compound  space group  method  remark  result
MnFeSn  Cmcm  r2SCAN meta-GGA  -  11 component of the elastic stiffness tensor in Voigt notation 218 GPa; 12 component of the elastic stiffness tensor in Voigt notation 96.6 GPa; 13 component of the elastic stiffness tensor in Voigt notation 43.3 GPa; 22 component of the elastic stiffness tensor in Voigt notation 175 GPa; 23 component of the elastic stiffness tensor in Voigt notation 32.2 GPa; 33 component of the elastic stiffness tensor in Voigt notation 180 GPa
AgAsS2  Cc, No. 9  r²SCAN+SOC  -  valence-band spin splitting Δ_v 0.00 meV; CB spin splitting 11 meV
Zr3Co2Pd  P4/mmm, No. 123  r2SCAN meta-GGA  -  ω_p 3.81 eV; rms Fermi velocity ⟨v_F²⟩^(1/2) 3.77 ×10⁵ m/s; ρλ 13.9 ×10⁻¹⁶ Ω m²; minimum plasma frequency 2.45 eV; maximum plasma frequency 4.33 eV; ρλ product along the best axis 10.9 ×10⁻¹⁶ Ω m²
ReF5  C2/c  r²SCAN+rVV10  -  Re spin moment magnitude (with SOC) 0.81 μB
PtAu2In2Bi2  C2/m, No. 12  r²SCAN+rVV10  metallic, and in good metals electrons carry most of the heat  Pugh ratio (K/G) 3.58; speed of longitudinal sound waves 3.15 km/s; shear wave velocity 1.42 km/s; Debye velocity 1.60 km/s; Debye characteristic temperature 165 K; minimum lattice thermal conductivity 0.40 W/mK
LaFeO3  Imma  r²SCAN+U  -  electron effective mass 11.00 m_e
MnAu4Zn3  P4/mmm  r2SCAN meta-GGA  metallic, and in good metals electrons carry most of the heat  Pugh ratio (K/G) 5.26; speed of longitudinal sound waves 3.48 km/s; shear wave velocity 1.35 km/s; Debye velocity 1.54 km/s; Debye characteristic temperature 182 K; minimum lattice thermal conductivity 0.55 W/mK
Ca2RhAg  P4/mmm  r2SCAN meta-GGA  -  interband ε_2 at 0.5 eV 75; interband ε_2 at 0.75 eV 68; interband ε_2 at 1 eV 42; interband ε_2 at 1.25 eV 29; interband ε_2 at 1.5 eV 15; interband ε_2 at 2 eV 9.7
NiAu7Zn4  P-1, No. 2  r2SCAN meta-GGA  -  average QTAIM charge of Ni 0.18 e; average QTAIM charge of Au -0.38 e; average QTAIM charge of Zn 0.63 e
C8H5KO4  Pca21, No. 29  r²SCAN+rVV10  -  Pugh ratio (K/G) 2.47; speed of longitudinal sound waves 3.72 km/s; shear wave velocity 1.91 km/s; Debye velocity 2.14 km/s; Debye characteristic temperature 287 K; minimum lattice thermal conductivity 0.85 W/mK
Zr2Ni2Rh4B  I4/mmm  r2SCAN meta-GGA  -  real permittivity ε′ at 633 nm 12; imaginary part of the dielectric function at 633 nm 28
Ca2Pt3In  R-3m, No. 166  r2SCAN meta-GGA  -  occupation n_5d per Pt atom 9.2; normalized first moment of the occupied Pt 5d projected density of states about E_F -3.20 eV; occupation n_5s per In atom 1.3; normalized first moment of the occupied In 5s projected density of states about E_F -6.43 eV; occupation n_5p per In atom 2.6; normalized first moment of the occupied In 5p projected density of states about E_F -3.43 eV
CaPtSb  P-6m2  r2SCAN meta-GGA  -  electric field gradient (EFG) V_zz at calcium nuclei -0.36 ×10²¹ V/m²; asymmetry parameter η of the Ca EFG tensor 0.00; Ca NQCC (absolute value) 0.356 MHz; highest Ca NQR frequency 0.076 MHz; electric field gradient (EFG) V_zz at antimony nuclei 3.92 ×10²¹ V/m²; asymmetry parameter η of the Sb EFG tensor 0.00
Nb4W4Mo3  C2/m, No. 12  r2SCAN meta-GGA  -  formation enthalpy -0.07 eV atom⁻¹
Fr2K3H5  C2/m, No. 12  HSE06 hybrid DFT  -  computed smallest valence-to-conduction band separation at the same k-point 3.65 eV; computed electronic band gap E_g with SOC included 3.59 eV; computed smallest direct gap including spin–orbit coupling (SOC) 3.62 eV
YSe2Cl2  C2/m, No. 12  r²SCAN+rVV10  -  computed smallest valence-to-conduction band separation at the same k-point 1.15 eV
Sc4Cu3Al  P4/mmm  r2SCAN meta-GGA  -  unscreened free-carrier plasma energy ħω_p 4.12 eV; unscreened plasma energy (minimum over polarisation directions) 3.71 eV; first (lowest) plasmon energy 13.28 eV; −Re(ε)/Im(ε) at a wavelength of 633 nm 0.01; solar-weighted absorptance of an optically thick sample 46 %; VLT (10 nm film) 39 %
Tl2In3GaI6  C2/m, No. 12  r²SCAN+rVV10  -  occupation n_4s per Ga atom 2.0; occupied Ga 4s band centre relative to the VBM -4.07 eV; occupation n_4p per Ga atom 1.0; occupation n_5p per I atom 5.2; occupied I 5p band centre relative to the VBM -2.57 eV
Zr2Pt2GaSb  I-42d, No. 122  HSE06 hybrid DFT  -  computed energy band gap 1.41 eV
MgNb4VO12  P1, No. 1  r²SCAN+U  -  minimum niobium–oxygen bond distance d_min 1.82 angstrom; minimum magnesium–oxygen bond distance d_min 1.97 angstrom; minimum vanadium–oxygen bond distance d_min 2.06 angstrom
ZrMnAl  Imma, No. 74  r2SCAN meta-GGA  -  average volume per atom 17.4 Å³ per atom
LaBiSb  Cmcm, No. 63  r²SCAN+rVV10  -  reflectance at 450 nm 50 %; reflectance at 550 nm 49 %; reflectance at 633 nm 48 %; reflectance at 650 nm 48 %
La2Sc2O  P4/mmm, No. 123  r2SCAN meta-GGA  -  electric field gradient (EFG) V_zz at lanthanum nuclei -12.4 ×10²¹ V/m²; asymmetry parameter η of the La EFG tensor 0.58; La NQCC (absolute value) 61.9 MHz; highest La NQR frequency 12.8 MHz; electric field gradient (EFG) V_zz at oxygen nuclei -2.45 ×10²¹ V/m²; asymmetry parameter η of the O EFG tensor 0.00
Mg3Pd  Cmcm  r2SCAN meta-GGA  -  real permittivity ε′ at 633 nm -22; imaginary part of the dielectric function at 633 nm 14
LiNi2Sn  Fm-3m, No. 225  r2SCAN meta-GGA  -  density of states at the Fermi level with spin-orbit coupling 0.57 per eV per atom
Ac2CdOsO8  P-1, No. 2  r2SCAN meta-GGA  -  electron effective mass for density of states calculations 3.7 m_e; N_c at room temperature 1.8e+20 cm^-3; splitting between the lowest and second-lowest conduction bands 0.22 eV; effective mass (holes) 2.3 m_e; hole density-of-states effective mass 5.0 m_e; effective density of states for holes at room temperature 2.8e+20 cm^-3
K2Ge3Br8  C2/m  r²SCAN+rVV10  -  occupied Br 4p band centre relative to the VBM -2.04 eV
TlHP2O6  P-1  r2SCAN meta-GGA  -  energy above the ground-state hull 0.0 meV/atom; cohesive energy per atom 4.76 eV atom⁻¹; ρ_calc 4.00 g/cc; ΔH_f (incl. SOC) -1.919 eV atom⁻¹
La2FeNiSi4  Amm2, No. 38  r2SCAN meta-GGA  -  minimum iron–silicon bond distance d_min 2.31 angstrom; minimum nickel–silicon bond distance d_min 2.31 angstrom; Si–Si nearest-neighbor distance 2.41 angstrom; minimum lanthanum–silicon bond distance d_min 3.16 angstrom
BaGdAuSe2S  Cmcm  r²SCAN+rVV10 shifted to the HSE06 gap  -  refractive index n_a at 589 nm 2.98; refractive index along the b axis at 589 nm 2.89; refractive index n_c at 589 nm 2.94
CrTi2S6  C2/m, No. 12  r²SCAN+rVV10  -  occupation n_3d per Cr atom 4.8; normalized first moment of the occupied Cr 3d projected density of states about E_F -2.15 eV; occupation n_3d per Ti atom 2.6; occupation n_3p per S atom 4.5; normalized first moment of the occupied S 3p projected density of states about E_F -2.61 eV
LaMg2GaGe  I4mm, No. 107  r2SCAN meta-GGA  -  occupation n_5d per La atom 2.3; normalized first moment of the occupied La 5d projected density of states about E_F -2.08 eV; occupation n_4f per La atom 0.1; normalized first moment of the occupied La 4f projected density of states about E_F -1.50 eV; occupation n_4s per Ga atom 1.3; normalized first moment of the occupied Ga 4s projected density of states about E_F -6.52 eV